First-principles data

Sr5Au4Ge in P4/mmm, La(Sr) (site 3 of 3), 1 of 20 replaced by HISS → DOS within ~0.4 eV of EF 0.495 states/eV per atom
NbVIr6 in P-6m2 by rMGGAC → computed band gap 0.00 eV
MgIn2Ga2 in P4/mbm, (100) surface, 7.2 Å film by BEEF-vdW → computed band gap 0.00 eV
CoNi7 in P-6m2, neutral V(Ni) (site 2 of 3), 24-atom simulation cell by r2SCAN → DOS within ~0.4 eV of EF 1.269 states/eV per atom, spin polarisation of the electronic states near the Fermi level -77.19 %, total spin magnetic moment of the cell 20.64 Bohr magnetons, maximum spin magnetic moment on a single atom 2.110 Bohr magnetons